Simulation summary

We ran r2SCAN on Pb substituting for Ge in Ag2GeSeTe2 (space group Cm) (1 in 6) and found that its ΔE_sub is 0.04 eV. We ran LDA on a (110)-cut slab of LaIn (~14 Å thick) and found that its calculated band gap is 0.00 eV. We ran HSE06 on a neutral Al-on-La antisite in La2Pd4Al3Si (space group P-4m2) (30-atom cell) and found that its N(E) within ~0.4 eV of EF is 0.456 states/eV per atom. We ran PBEsol on a neutral missing germanium atom in SrCuGe (space group P63/mmc, #194) (24 atoms per supercell, pure elements as reference) and found that its energy of formation is 1.79 eV. We ran HISS on a sulfur substitutional on chlorine in Tl2InTiCl6 (space group R-3, #148) (1 out of 18) and found that its calculated occupied-unoccupied gap is 2.756 eV, its total spin moment ms of the cell is 2 μ_B and its maximum local spin moment is 0.885 μ_B. When the (100) surface of Sc2Co2Zn (space group Immm) (5.9 Å film) is calculated with r²SCAN+rVV10, the WF is 4.07 eV. We ran r2SCAN on Pt3Ge2Si2(001) (space group C2/m, #12) (film thickness 14.9 Å) and found that its WF is 4.71 eV. When a tin substitutional on arsenic in La2AsSe (space group I41/amd, #141) (1 out of 8) is calculated with r2SCAN, the lattice constant a is 6.177 Å, the c lattice constant is 12.38 Å, the ⟨d⟩ from the doped site to its 6 NNs is 3.143 Å and the lattice volume change on a per-atom basis is 1.425 %. We ran HSE06 on a tungsten substitutional on magnesium in MgSiO3 perovskite (1 out of 8) and found that its calculated maximum bandgap in the neighbourhood of the Fermi energy is 3.339 eV, its calculated occupied-unoccupied gap is 3.339 eV and its total spin moment ms of the cell is 2 μ_B. In experiments on undoped MgSiO3 (enstatite, Pbca), the band gap is 8.8 eV (300 K, normal-incidence specular reflectance). We ran AM05 on a neutral oxygen interstitial defect in ordered InP0.375As0.625 (space group R3m, #160) (48 atoms per supercell, pure elements as reference) (remark: doubtful: it includes the strain energy of another functional's geometry) and found that its energy of formation is -1.31 eV. We ran HSE06 on the (010) surface of Cs2AgVS4 (space group Fddd) (10.5 Å film) and found that its calculated minimum vertical band gap is 1.813 eV. We ran HSE06 on a (100)-cut slab of Fe4Ni5 (thickness ≈ 11 Å, indexed as {110} in the underlying cubic cell, Ru substituted for the outermost Fe) and found that its calculated band gap is 0.00 eV. When a neutral missing zinc atom (site 1 of 4) in CaSc2Zn9 (space group C2/m, #12) (calculated in a cell of 36 atoms) is calculated with PBEsol, the N(E) within ~0.4 eV of EF is 0.627 states/eV per atom. When Pb2CdSe2Te (space group Immm, #71) is calculated with optB86b-vdW, the N(E) within ~0.2 eV of EF is 0.057 states/eV per atom. We ran r²SCAN+rVV10 on a sulfur substitutional on nitrogen (next to 4 Al) in ordered Sc0.4Al0.6N (space group Imm2, #44) (1 out of 25) (remark: doubtful: it includes the strain energy of another functional's geometry) and found that its ΔE_sub is 1.79 eV. We ran r²SCAN+D3(BJ) on a neutral missing gallium atom (site 1 of 3) in Ba4Ga3Ge (space group Pmm2, #25) (32 atoms per supercell, pure elements as reference) and found that its energy of formation is 1.33 eV. When Re substituting for Nb in B-Nb2O5 (space group C2/c) (1 in 8) is calculated with r2SCAN (remark: doubtful: two programs disagree under PBEsol), the maximum local spin moment is 1.420 μ_B. We ran DD-RSH-CAM on a neutral fluorine interstitial in Cs3TeO4F (space group P-43m, #215) (calculated in a cell of 36 atoms) and found that its calculated maximum bandgap in the neighbourhood of the Fermi energy is 6.981 eV, its calculated occupied-unoccupied gap is 6.981 eV, its total spin moment ms of the cell is 1 μ_B and its maximum local spin moment is 0.784 μ_B. When HBiSe2O6 (space group Cc, #9) is calculated with HSE06+D3, the calculated minimum vertical band gap is 5.136 eV. When a neutral Ti interstitial in Zr3Ti2Pt3 (space group P63/mcm) (32-atom cell) is calculated with r2SCAN, the largest displacement magnitude among host-lattice atoms is 1.894 Å. We ran PBEsol on Hf2NbAg(110) (space group P4/mmm, #123) (film thickness 4.8 Å) and found that its WF is 4.12 eV. When CuBiO3(001) (space group P21/c, #14) (film thickness 4.2 Å) is calculated with HISS, the electron affinity is 4.52 eV. When AuAgIn4 (space group P4/mmm, #123) is calculated with HSE06, the N(E) within ~0.4 eV of EF is 0.294 states/eV per atom. When a (001)-cut slab of Ca8Mg2Rh (about 13 Å thick, orientation given in the ordered crystal's axes, with strontium in place of the outermost calcium) is calculated with PBEsol, the WF is 2.74 eV. We ran rVV10 on a sheet of TiCl2 (space group R3m) (3 layers) and found that its energy of cleavage is 0.36 J/m^2. When a neutral missing gallium atom (next to 2 As and 2 P) in ordered In0.4Ga0.6P0.2As0.8 (space group Cm, #8) (30 atoms per supercell, pure elements as reference) is calculated with LDA (remark: doubtful: it includes the strain energy of another functional's geometry), the energy of formation is 3.54 eV. When La2Pt3PdSn2(11-20) (space group P3m1, #156) (film thickness 6.9 Å) is calculated with HSE06, the WF is 3.53 eV. We ran mTASK on GaS(100) (space group Pnnm, #58) (film thickness 10.4 Å) and found that its valence band maximum below the vacuum level is 5.79 eV. When GaS (P63/mmc) is measured, the ionisation energy is 6.5 eV. When Ti2Mo3(100) (space group C2/m, #12) (film thickness 19.0 Å) is calculated with WC, the WF is 3.48 eV. When Pd2TeSe6(11-20) (space group P-31m, #162) (film thickness 6.7 Å) is calculated with HSE12s, the electron affinity is 4.71 eV. We ran PET-OMAD-S (machine-learned potential) on Ga3Al2N2As3 (space group R3m) and found that its enthalpy of formation is -0.24 eV per atom. When ordered Ta5Mo0.5W0.5Co4 (space group I4/mmm, #139) is calculated with PBEsol, the atomic volume is 14.3 Å^3/atom.